Calculated properties

We ran scalar-relativistic MP2 on an isolated neutral V–In atom pair (lowest-energy spin-unrestricted solution found) (remark: less sure, as one determinant describes the pair poorly; unlike r2SCAN's) and found that its net number of unpaired spins at a separation of 1.6 Å is 6.

When the reaction W(CH3C(CH2)(CH3)N)((CH3)3CN)(N(CH3)2)2* → W((CH3)3CN)(N(CH3)2)2* + CH3C(CH2)(CH3)N* on W(110) is calculated with harmonic transition-state theory on r2SCAN+rVV10//rev-vdW-DF2 (remark: the same calculation in rev-vdW-DF2 missed its lab check on barriers; no saddle, as the path falls straight to the products), the log10 k_fwd (s⁻¹) at 200 °C is 11.0, the log10 k_fwd (s⁻¹) at 300 °C is 11.3, the log10 k_fwd (s⁻¹) at 400 °C is 11.6 and the log10 of the reverse reaction rate per site in s⁻¹ at unit coverages and 300 °C is -3.8.

When the reaction Ru(tmm)(CO)3 → Ru(tmm)(CO)2* + CO (Ru(tmm)(CO)3 = tricarbonyl(trimethylenemethane)ruthenium) at a full inhibitor layer of trichloro(propyl)silane (bound by Si(nPr)Cl3 + H* → SiC3H7Cl2* + HCl; 2.6 per nm²), less one molecule per cell, on amorphous Si3N4 with 4.3 NH2 and 4.3 NH per nm² (1.16 nm² cell, gas at 10 Pa) is calculated with transition-state theory on optB88-vdW//r2SCAN+rVV10 (remark: not checked against measurements; an unconfirmed saddle; its edge-sharing tetrahedra may be unusually reactive; one patch of a glass that a learned potential made; the slab has a lower form; with estimated vibrations), the log10 of the net rate per site in s⁻¹ at 150 °C, for this reaction in the absence of competing ones is -16.0, the log10 of the net rate per site in s⁻¹ at 250 °C, for this reaction in the absence of competing ones is -13.0 and the log10 of the net rate per site in s⁻¹ at 350 °C, for this reaction in the absence of competing ones is -10.9.

When the sulfur-vacancy pair (S_Si–v_Si) in diamond cubic Si (spin magnetic moments of 0 and 1 μB in charge states 0 and -1, respectively) is calculated with HSE06 hybrid DFT (remark: the spin is unsure), the mass-weighted displacement ΔQ between charge states 0 and -1 is 3.69 amu^½ Å and the peak atomic displacement for the 0/-1 charge-state pair is 0.38 angstrom.